| Crystal | Case | Method | Remark | Result |
|---|---|---|---|---|
| O vacancy with Mg in place of Hf beside it near the interface of amorphous HfO2 on amorphous InGaZnO4 | d_int = 0.0 Å (in a-HfO₂, from interface #1) | hybrid DFT (HSE06) | one site in one model; shallow levels aren't counted; includes a wider rearrangement of the stack | Fermi-level-independent charge state in the band gap of amorphous InGaZnO₄ 0.00 e |
| transformation of Si(CH₃)₃(OSiH₃) plus H₂O into Si(OH)(CH₃)₃ plus SiH₃(OH) under aqueous conditions | undissociated solutes at 1 mol L⁻¹ in pure water, no explicit solvent molecules | r²SCAN-D4/SMD//B3LYP-D4 | checked against only a few measurements | Gibbs free energy change for the reaction at 25 °C 7.4 kJ/mol |
| reaction Rh(acac)* + H* → Rh* + Hacac* on Rh(111) | Hacac: acetylacetone (enol), acac: acetylacetonate | optB88-vdW//rev-vdW-DF2 | this method puts whole depositions too far uphill | ΔrE for separately adsorbed species 0.34 eV |
| 5-layer stack of WS2 in AbA CaC AbA BcB CbC stacking | anion positions in capital letters, lowest atomic plane first | r²SCAN+rVV10 | not checked against measurements | Eb per interface 22.42 meV/Å²; Δφ (electrostatic potential in vacuum, above minus below) -56.2 mV; 2D sheet polarization normal to the plane (positive toward the top) -0.498 pC/m |
| reaction 1/2 [IrCl3]2(g) + 3/2 SiH4(g) → Ir(s) + 3/2 SiCl2(g) + 3 H2(g) | - | r²SCAN+rVV10//rev-vdW-DF2 | this method missed its lab check, putting depositions too far uphill | electronic reaction energy ΔEr -1.89 eV; Gibbs free energy of reaction at 200 °C and 1 bar partial pressure of each gas -3.60 eV; Gibbs free energy of reaction at 300 °C and 1 bar partial pressure of each gas -3.92 eV; Gibbs free energy of reaction at 400 °C and 1 bar partial pressure of each gas -4.24 eV |
| amorphous In-Ga-Zn oxide (In:Ga:Zn = 2:1:1) | In atom (bonded to 5 O; 2.84 Å from the defect) at interstitial H (charge +1; as a hydroxyl; nearest metals Zn at 2.4 Å, In at 2.6 Å, Zn at 2.6 Å, Ga at 2.7 Å and In at 2.8 Å) | LAK on r²SCAN geometries | such values missed their lab check, which had only other elements; a learned potential made the glass; includes a lasting rearrangement of the glass | ¹¹⁵In quadrupolar coupling constant C_Q -102 MHz |
| bilayer of MoSSe (Se-Mo-S from the bottom) on WSe2 in AbA AbA stacking | bottom-up stacking notation, uppercase anions, strained into a commensurate 1×1 cell | optB86b-vdW | not checked against measurements; sensitive to the choice of valence shells | ΔE relative to AbA BcB stacking 68.98 meV per unit cell; interlayer spacing d (between the facing atomic planes) 3.801 angstrom |
| AlMe2Cl adsorbed on amorphous SiO2 with 4.1 Si-CH3 per nm² | adsorbed without dissociation, 0.69/nm² | ωB97M-V//r²SCAN+rVV10 | not checked against measurements; one small patch, and a learned potential made the glass | binding energy relative to ½ (Me2AlCl)2 in the gas phase (negative = more stable than the free molecule) -0.35 eV |
| gaseous PCl2(OiPr) | name: dichloro(isopropoxy)phosphine | r²SCAN-D4//ωB97X-D3(BJ) | not checked against measurements | vertical ionisation energy (VIE) 9.67 eV; adiabatic IP 8.78 eV; AEA 0.98 eV; anion vertical electron detachment energy (VEDE) 3.12 eV |
| bare Cu(111) | reaction [C2H3O2]* + HfCl4 → Cl* + [C2H3O2]HfCl3* at a full inhibitor layer of acetic acid (bound by AcOH → C2H3O2* + ½ H2; 6.7 per nm²), 1.48 nm² cell, gas at 10 Pa | transition-state theory on optB88-vdW//r²SCAN+rVV10 | not checked against measurements; the product can fall back, so it assumes a further step that takes 1 s; with estimated vibrations | log10 of net reaction events per site per second at 150 °C, disregarding competing reactions 0.9; log10 of net reaction events per site per second at 250 °C, disregarding competing reactions -1.6; log10 of net reaction events per site per second at 350 °C, disregarding competing reactions -3.3 |
| CH₂C(O)O/Ru(0001) | - | RPBE//rev-vdW-DF2 | the same calculation in rev-vdW-DF2 missed its lab check | formation energy relative to CH₄(g), H₂O(g) and H₂(g) 2.99 eV |
| one W atom on free-standing monolayer 1H-MoSe2 with one Mo vacancy | where it lands, in a periodic sheet of 80 atoms | r²SCAN+rVV10 | - | E_HOMO − E_vac (atom side) -5.57 eV; LUMO energy referenced to vacuum at the atom-bearing face -4.01 eV |